Simulation summary

r2SCAN+rVV10 gives GaAs (110) (F-43m) with a Li2CN2 (101) (I4/mmm) overlayer a work of separation W_sep of 0.33 J/m^2, a shortest interatomic distance across the interface of 2.03 Å and an interface dipole barrier of -1.36 eV.